Relaxed structures from a DFT study of Te on Sb's site at the Sb core of the 90° Shockley partial in AlSb (F-43m)

They can include metastable forms and reference structures, such as a clean host or a free molecule. Learned potentials proposed many of the starting structures, and made any amorphous part.

The defect in the dipole's cell (Al288Sb287Te, charge +1), relaxed in r2SCAN:
576
Lattice="21.3824 -21.4636 0.0156 23.9224 21.4636 -0.0279 0 0 17.4789" pbc="T T T"
Sb 22.247 -18.339 0.012
Al 24.748 -17.438 0.015
Sb 24.634 -14.76 0.01
Sb 17.073 -14.741 0.011
Al 19.604 -13.848 0.013
Sb 11.96 -11.171 0.023
Sb 19.564 -11.167 0.01
Sb 27.088 -11.16 0.003
Al 22.092 -10.28 0.008
Sb 22.127 -7.599 0.008
Sb 29.617 -7.628 0.009
Al 32.123 -6.769 0.037
Al 9.373 -6.666 0.018
Al 17.096 -6.688 0.002
Al 24.648 -6.702 0.008
Sb 32.208 -4.089 0.031
Sb 9.278 -3.988 0.019
Sb 24.787 -4.021 0
Al 4.175 -3.12 0.014
Al 19.792 -3.124 0.002
Al 27.312 -3.113 -0.001
Sb 20.165 -0.463 -0.002
Al 1.231 0.453 0.025
Sb 23.025 3.128 -0.001
Sb 38.589 3.091 0.013
Sb 15.635 3.262 -0.007
Al 25.559 4.043 0
Al 41.117 4.044 -0.009
Al 18.126 4.08 0.004
Sb 18.202 6.735 0.009
Sb 25.687 6.716 0.002
Sb 33.329 6.653 0.035
Al 20.702 7.614 0.002
Al 28.222 7.603 0.008
Al 35.873 7.585 0.003
Sb 13.213 10.251 -0.013
Sb 20.727 10.281 0.008
Sb 28.266 10.283 0.003
Al 15.719 11.111 0.029
Al 23.23 11.187 -0.002
Al 30.799 11.179 0.016
Sb 23.19 13.862 -0.006
Sb 30.773 13.863 -0.002
Al 18.188 14.669 -0.008
Al 25.701 14.76 -0.009
Sb 25.582 17.436 -0.019
Al 20.544 18.314 -0.021
Sb 3.781 -0.454 0.093
Al 8.661 0.428 0.062
Al 33.304 3.95 0.089
Sb 15.695 13.773 0.08
Al 34.723 -3.267 0.225
Al 15.097 0.673 0.319
Sb 35.251 -0.661 0.741
Al 12.732 0.659 1.401
Sb 37.897 -0.662 1.936
Sb 13.325 -3.889 2.019
Al 13.265 -6.593 2.118
Sb 31.346 -0.502 2.133
Al 26.467 0.469 2.111
Sb 11.94 3.169 2.057
Al 7.067 4.071 2.14
Al 14.383 4.148 2.149
Al 9.474 7.622 2.121
Sb 18.488 -18.32 2.194
Al 21.004 -17.419 2.198
Sb 20.873 -14.747 2.194
Sb 28.365 -14.73 2.17
Al 15.759 -13.882 2.197
Al 23.388 -13.858 2.192
Sb 15.752 -11.18 2.19
Sb 23.343 -11.182 2.189
Sb 30.827 -11.187 2.17
Al 33.345 -10.37 2.185
Al 18.294 -10.276 2.197
Al 25.85 -10.283 2.192
Al 10.697 -10.227 2.212
Sb 33.339 -7.719 2.194
Sb 18.334 -7.587 2.202
Sb 25.878 -7.608 2.189
Sb 10.71 -7.516 2.2
Al 20.877 -6.701 2.195
Al 28.386 -6.728 2.189
Sb 5.493 -3.995 2.207
Sb 21.016 -4.02 2.199
Sb 28.493 -4.049 2.182
Al 38.262 -3.305 2.193
Al 30.997 -3.173 2.207
Al 15.971 -3.065 2.161
Al 23.558 -3.111 2.183
Al 8.021 -3.042 2.243
Sb 23.91 -0.444 2.167
Al 19.043 0.445 2.219
Al 42.796 0.479 2.152
Sb 4.607 3.113 2.182
Sb 19.295 3.119 2.19
Sb 26.835 3.131 2.171
Al 37.189 3.903 2.196
Al 21.802 4.029 2.19
Al 29.412 4.002 2.181
Sb 37.136 6.62 2.18
Sb 21.926 6.703 2.188
Sb 29.506 6.69 2.184
Sb 14.45 6.791 2.184
Al 16.963 7.603 2.194
Al 24.438 7.615 2.188
Al 32.062 7.568 2.229
Sb 16.974 10.26 2.21
Sb 24.483 10.293 2.186
Sb 32.094 10.274 2.2
Al 19.47 11.157 2.192
Al 27.005 11.194 2.186
Sb 19.43 13.826 2.192
Sb 26.98 13.875 2.18
Al 21.922 14.74 2.18
Al 29.506 14.787 2.185
Sb 21.797 17.414 2.166
Al 24.288 18.329 2.163
Sb 23.929 21 2.171
Al 35.832 -6.864 2.304
Sb 16.55 -0.446 2.256
Al 5.104 0.457 2.252
Sb 34.538 3.042 2.325
Sb 35.797 -4.212 2.431
Sb 7.705 -0.369 2.412
Al 33.791 0.466 2.662
Sb 12.773 -0.405 3.934
Al 38.912 0.463 4.238
Sb 14.509 -7.516 4.339
Al 12.167 -3.001 4.264
Sb 27.591 -0.454 4.332
Sb 41.492 -0.46 4.275
Al 30.093 0.467 4.26
Sb 15.552 3.113 4.314
Al 41.112 4.035 4.344
Al 10.738 4.111 4.267
Sb 10.721 6.769 4.293
Al 20.549 18.335 4.345
Sb 22.256 -18.335 4.381
Al 24.757 -17.436 4.384
Sb 17.07 -14.752 4.376
Sb 24.629 -14.765 4.377
Al 19.602 -13.857 4.377
Al 27.128 -13.872 4.37
Sb 11.963 -11.18 4.388
Sb 19.567 -11.178 4.375
Sb 27.075 -11.205 4.371
Al 22.093 -10.288 4.374
Al 29.577 -10.337 4.358
Al 14.49 -10.225 4.365
Sb 29.572 -7.681 4.368
Sb 22.13 -7.61 4.372
Al 32.089 -6.899 4.375
Al 17.073 -6.654 4.385
Al 24.646 -6.704 4.37
Al 9.454 -6.54 4.39
Sb 32.093 -4.262 4.363
Sb 39.484 -4.104 4.406
Sb 17.174 -3.966 4.394
Sb 24.778 -4.028 4.366
Sb 9.484 -3.809 4.393
Al 4.145 -3.133 4.38
Al 19.764 -3.104 4.381
Al 27.295 -3.124 4.362
Sb 3.777 -0.463 4.375
Al 15.272 0.426 4.412
Al 1.254 0.461 4.355
Al 22.709 0.458 4.39
Sb 23.042 3.125 4.369
Sb 30.666 3.096 4.392
Sb 38.566 3.12 4.362
Sb 8.242 3.253 4.357
Al 18.052 4.007 4.366
Al 25.577 4.037 4.359
Sb 33.324 6.646 4.442
Sb 18.168 6.681 4.377
Sb 25.704 6.717 4.365
Al 13.213 7.636 4.366
Al 20.673 7.582 4.37
Al 28.24 7.616 4.366
Al 35.875 7.572 4.374
Sb 13.207 10.286 4.374
Sb 20.711 10.255 4.371
Sb 28.293 10.306 4.365
Al 15.727 11.102 4.403
Al 23.214 11.171 4.37
Al 30.83 11.226 4.375
Sb 15.713 13.752 4.447
Sb 23.177 13.847 4.365
Sb 30.84 13.931 4.363
Al 18.186 14.69 4.387
Al 25.686 14.748 4.361
Sb 25.559 17.422 4.35
Sb 20.154 -0.444 4.454
Al 33.29 3.942 4.509
Al 34.511 -3.302 4.604
Al 8.824 0.663 4.696
Sb 34.012 -0.681 5.142
Al 11.184 0.65 5.78
Sb 31.354 -0.67 6.31
Sb 11.913 3.164 6.434
Sb 30.83 -11.19 6.541
Sb 15.773 -11.148 6.546
Al 28.367 -6.765 6.549
Al 13.26 -6.594 6.545
Sb 13.316 -3.888 6.538
Al 30.949 -3.298 6.529
Sb 37.904 -0.509 6.472
Al 26.453 0.486 6.538
Al 42.779 0.464 6.465
Al 14.404 4.036 6.512
Al 21.79 4.015 6.548
Sb 14.435 6.706 6.534
Al 9.481 7.612 6.494
Al 24.435 7.601 6.549
Al 27.001 11.177 6.549
Sb 26.968 13.856 6.543
Al 21.922 14.746 6.548
Al 29.492 14.759 6.542
Sb 21.8 17.424 6.536
Al 24.293 18.338 6.536
Sb 23.954 21.015 6.509
Sb 18.465 -18.332 6.559
Al 20.988 -17.433 6.565
Sb 20.862 -14.757 6.566
Sb 28.363 -14.723 6.571
Al 23.379 -13.869 6.564
Al 15.803 -13.835 6.561
Sb 23.332 -11.193 6.562
Al 18.312 -10.266 6.558
Al 25.839 -10.298 6.552
Al 33.337 -10.34 6.574
Al 10.698 -10.232 6.573
Sb 33.335 -7.686 6.582
Sb 18.35 -7.586 6.553
Sb 25.858 -7.627 6.557
Sb 10.71 -7.521 6.57
Al 35.84 -6.855 6.639
Al 20.89 -6.702 6.556
Sb 28.442 -4.1 6.555
Sb 5.467 -4.029 6.555
Sb 21.029 -4.027 6.553
Al 38.224 -3.19 6.567
Al 7.982 -3.065 6.558
Al 23.57 -3.116 6.555
Al 15.928 -3.034 6.601
Sb 23.935 -0.453 6.565
Al 4.891 0.447 6.602
Al 18.829 0.452 6.621
Sb 4.601 3.124 6.558
Sb 19.269 3.11 6.554
Sb 26.818 3.145 6.555
Al 29.378 4.034 6.552
Al 37.283 4.026 6.581
Al 7.071 4.08 6.57
Sb 21.919 6.693 6.553
Sb 29.494 6.713 6.56
Sb 37.195 6.709 6.557
Al 16.94 7.574 6.563
Al 32.044 7.601 6.597
Sb 16.965 10.238 6.585
Sb 24.479 10.279 6.551
Sb 32.087 10.297 6.568
Al 19.467 11.132 6.558
Sb 19.439 13.799 6.557
Sb 35.81 -4.201 6.713
Sb 7.378 -0.446 6.654
Sb 34.743 3.095 6.698
Sb 16.22 -0.363 6.77
Al 35.479 0.513 7.013
Sb 11.151 -0.433 8.294
Al 11.796 -3.03 8.624
Al 30.351 0.458 8.606
Al 39.157 0.453 8.603
Al 10.75 4.097 8.632
Sb 24.635 -14.76 8.749
Al 27.123 -13.825 8.742
Sb 27.088 -11.16 8.74
Al 14.501 -10.257 8.736
Al 22.092 -10.279 8.747
Al 29.6 -10.298 8.723
Sb 14.542 -7.565 8.708
Sb 22.127 -7.599 8.749
Sb 29.617 -7.627 8.733
Al 17.096 -6.688 8.741
Al 24.649 -6.701 8.743
Sb 39.468 -4.13 8.73
Sb 17.228 -4.012 8.735
Sb 24.787 -4.02 8.747
Al 19.792 -3.124 8.74
Al 27.311 -3.109 8.732
Sb 20.165 -0.463 8.737
Sb 27.762 -0.45 8.662
Sb 41.657 -0.468 8.686
Al 22.688 0.463 8.722
Sb 8.306 3.118 8.723
Sb 23.026 3.127 8.738
Sb 30.698 3.113 8.713
Sb 15.635 3.262 8.732
Al 25.56 4.042 8.736
Al 41.117 4.045 8.731
Al 18.126 4.08 8.742
Sb 18.203 6.735 8.747
Sb 25.687 6.716 8.74
Sb 10.713 6.752 8.678
Al 13.218 7.597 8.718
Al 20.702 7.614 8.74
Al 28.222 7.603 8.746
Al 35.874 7.586 8.742
Sb 13.212 10.253 8.729
Sb 20.728 10.281 8.745
Sb 28.266 10.283 8.741
Al 23.231 11.187 8.736
Sb 23.19 13.862 8.732
Sb 30.773 13.863 8.737
Al 18.187 14.671 8.733
Al 25.701 14.76 8.73
Sb 25.582 17.436 8.72
Al 20.544 18.314 8.725
Sb 22.248 -18.339 8.752
Al 24.748 -17.437 8.754
Sb 17.073 -14.741 8.751
Al 19.604 -13.847 8.753
Sb 11.96 -11.169 8.763
Sb 19.565 -11.167 8.75
Al 32.123 -6.769 8.751
Al 9.373 -6.666 8.757
Sb 32.208 -4.089 8.752
Sb 9.278 -3.988 8.758
Al 4.175 -3.12 8.753
Sb 3.781 -0.454 8.833
Al 8.661 0.428 8.802
Al 1.231 0.453 8.764
Sb 38.59 3.093 8.752
Al 33.304 3.954 8.827
Sb 33.328 6.656 8.775
Al 15.719 11.112 8.77
Al 30.799 11.179 8.755
Sb 15.694 13.775 8.813
Al 34.722 -3.265 8.941
Al 15.096 0.673 9.057
Sb 35.255 -0.661 9.465
Al 12.732 0.659 10.141
Sb 37.895 -0.658 10.675
Sb 13.325 -3.889 10.758
Al 26.462 0.474 10.843
Sb 11.94 3.168 10.797
Sb 18.49 -18.319 10.933
Al 21.006 -17.418 10.937
Sb 20.875 -14.745 10.934
Sb 28.366 -14.727 10.909
Al 15.76 -13.882 10.937
Al 23.389 -13.857 10.931
Sb 15.752 -11.18 10.929
Sb 23.344 -11.181 10.929
Sb 30.827 -11.183 10.906
Al 33.344 -10.369 10.927
Al 18.294 -10.276 10.936
Al 25.853 -10.283 10.928
Sb 33.344 -7.705 10.919
Sb 18.334 -7.587 10.942
Sb 25.877 -7.607 10.928
Sb 10.71 -7.516 10.939
Al 20.876 -6.7 10.934
Al 28.387 -6.737 10.909
Al 13.264 -6.593 10.857
Sb 28.485 -4.055 10.934
Sb 5.494 -3.995 10.946
Sb 21.012 -4.019 10.94
Al 38.258 -3.299 10.938
Al 15.97 -3.066 10.899
Al 23.552 -3.108 10.923
Al 30.962 -3.14 10.864
Sb 31.346 -0.486 10.878
Sb 23.907 -0.442 10.907
Al 42.797 0.479 10.891
Sb 4.608 3.115 10.921
Sb 19.295 3.118 10.928
Sb 26.833 3.134 10.91
Al 37.192 3.905 10.934
Al 21.802 4.029 10.928
Al 29.41 4.006 10.918
Al 7.068 4.073 10.879
Al 14.384 4.146 10.889
Sb 37.136 6.621 10.919
Sb 21.926 6.703 10.927
Sb 29.505 6.692 10.924
Sb 14.452 6.79 10.925
Al 9.476 7.624 10.86
Al 16.965 7.601 10.933
Al 24.438 7.616 10.926
Sb 16.977 10.258 10.948
Sb 24.483 10.293 10.924
Sb 32.093 10.276 10.94
Al 19.473 11.155 10.931
Al 27.005 11.195 10.925
Sb 19.433 13.825 10.93
Sb 26.98 13.876 10.919
Al 21.925 14.74 10.919
Al 29.506 14.787 10.924
Sb 21.8 17.413 10.907
Al 24.291 18.33 10.903
Sb 23.93 21.001 10.911
Al 10.697 -10.227 10.951
Al 35.845 -6.872 11.044
Al 8.021 -3.041 10.982
Sb 16.55 -0.447 10.995
Al 19.042 0.445 10.957
Al 5.105 0.458 10.991
Al 32.061 7.57 10.969
Sb 34.539 3.046 11.064
Sb 35.782 -4.215 11.158
Sb 7.706 -0.369 11.152
Al 33.805 0.468 11.385
Sb 12.774 -0.405 12.674
Al 12.167 -3.001 13.003
Sb 41.492 -0.46 13.014
Al 30.077 0.478 12.995
Al 38.912 0.464 12.977
Al 10.739 4.112 13.006
Sb 10.721 6.77 13.033
Sb 22.258 -18.333 13.121
Al 24.76 -17.433 13.123
Sb 17.071 -14.751 13.116
Sb 24.633 -14.761 13.117
Al 19.603 -13.857 13.117
Al 27.132 -13.868 13.11
Sb 11.962 -11.181 13.128
Sb 19.568 -11.178 13.115
Sb 27.079 -11.197 13.11
Al 22.094 -10.287 13.113
Al 29.586 -10.337 13.098
Al 14.49 -10.225 13.105
Sb 29.561 -7.668 13.108
Sb 22.13 -7.609 13.112
Sb 14.508 -7.516 13.079
Al 32.096 -6.984 13.121
Al 17.072 -6.655 13.124
Al 24.647 -6.704 13.11
Al 9.455 -6.54 13.13
Te 32.09 -4.251 13.107
Sb 39.483 -4.106 13.145
Sb 17.17 -3.967 13.133
Sb 24.773 -4.027 13.106
Sb 9.484 -3.809 13.133
Al 4.148 -3.132 13.12
Al 19.759 -3.103 13.121
Al 27.284 -3.113 13.104
Sb 3.778 -0.462 13.114
Sb 27.58 -0.446 13.071
Al 1.255 0.463 13.094
Al 22.705 0.461 13.129
Sb 15.553 3.111 13.053
Sb 23.04 3.127 13.109
Sb 30.663 3.102 13.132
Sb 38.567 3.12 13.101
Sb 8.243 3.254 13.097
Al 18.053 4.005 13.105
Al 25.574 4.039 13.099
Al 41.114 4.035 13.083
Sb 18.169 6.68 13.116
Sb 25.703 6.719 13.104
Al 13.214 7.635 13.105
Al 20.674 7.581 13.11
Al 28.238 7.619 13.105
Al 35.875 7.571 13.113
Sb 13.21 10.287 13.113
Sb 20.713 10.253 13.11
Sb 28.293 10.308 13.105
Al 15.732 11.095 13.142
Al 23.216 11.17 13.109
Al 30.829 11.227 13.115
Sb 23.179 13.846 13.104
Sb 30.84 13.932 13.103
Al 18.195 14.688 13.126
Al 25.688 14.748 13.101
Sb 25.562 17.422 13.09
Al 20.55 18.336 13.084
Sb 20.151 -0.443 13.193
Al 15.273 0.424 13.152
Al 33.29 3.942 13.249
Sb 33.323 6.645 13.182
Sb 15.722 13.747 13.186
Al 34.573 -3.269 13.345
Al 8.824 0.663 13.435
Sb 34.005 -0.672 13.877
Al 11.184 0.65 14.52
Sb 31.351 -0.656 15.042
Sb 37.904 -0.51 15.21
Al 42.779 0.464 15.205
Sb 11.913 3.164 15.173
Al 9.482 7.612 15.234
Sb 23.955 21.015 15.248
Sb 18.466 -18.331 15.299
Al 20.989 -17.432 15.305
Sb 20.863 -14.756 15.305
Sb 28.364 -14.721 15.311
Al 23.38 -13.869 15.304
Al 15.801 -13.837 15.301
Sb 23.333 -11.192 15.301
Sb 30.83 -11.187 15.284
Sb 15.772 -11.15 15.285
Al 18.311 -10.267 15.298
Al 25.841 -10.299 15.295
Al 33.338 -10.343 15.312
Al 10.698 -10.233 15.312
Sb 33.342 -7.678 15.341
Sb 18.349 -7.587 15.292
Sb 25.856 -7.627 15.297
Sb 10.709 -7.521 15.31
Al 28.367 -6.776 15.309
Al 20.889 -6.702 15.296
Al 13.26 -6.595 15.285
Sb 28.439 -4.108 15.283
Sb 5.467 -4.029 15.295
Sb 21.024 -4.026 15.291
Sb 13.315 -3.888 15.277
Al 30.924 -3.264 15.344
Al 38.222 -3.19 15.301
Al 7.982 -3.065 15.298
Al 23.563 -3.114 15.295
Al 15.927 -3.034 15.341
Sb 23.93 -0.451 15.304
Al 4.892 0.448 15.342
Al 26.446 0.491 15.282
Sb 4.602 3.125 15.297
Sb 19.269 3.11 15.295
Sb 26.815 3.149 15.294
Al 14.405 4.034 15.25
Al 21.79 4.015 15.289
Al 29.375 4.038 15.293
Al 37.282 4.022 15.32
Al 7.072 4.081 15.309
Sb 14.436 6.704 15.271
Sb 21.919 6.693 15.293
Sb 29.493 6.716 15.299
Sb 37.193 6.705 15.297
Al 16.942 7.572 15.302
Al 24.435 7.601 15.289
Al 32.043 7.6 15.338
Sb 16.968 10.235 15.326
Sb 24.479 10.28 15.291
Sb 32.086 10.297 15.308
Al 19.47 11.13 15.297
Al 27.001 11.177 15.29
Sb 19.443 13.797 15.296
Sb 26.969 13.856 15.284
Al 21.925 14.745 15.287
Al 29.492 14.76 15.282
Sb 21.802 17.424 15.273
Al 24.296 18.339 15.274
Al 35.856 -6.865 15.379
Sb 7.378 -0.446 15.393
Al 18.828 0.452 15.362
Sb 34.741 3.085 15.437
Sb 35.801 -4.21 15.467
Sb 16.22 -0.363 15.51
Al 35.483 0.504 15.769
Sb 11.151 -0.433 17.033
Al 39.156 0.452 17.346
Sb 14.541 -7.565 17.447
Al 11.796 -3.029 17.364
Sb 27.758 -0.453 17.398
Sb 41.656 -0.468 17.424
Al 30.342 0.461 17.369
Sb 30.697 3.115 17.447
Al 10.75 4.097 17.37
Sb 10.713 6.752 17.417
Al 27.123 -13.826 17.483
Al 14.5 -10.257 17.476
Al 29.6 -10.299 17.47
Sb 39.469 -4.132 17.462
Sb 17.227 -4.012 17.475
Al 22.687 0.464 17.465
Sb 8.306 3.117 17.462
Al 13.218 7.595 17.454
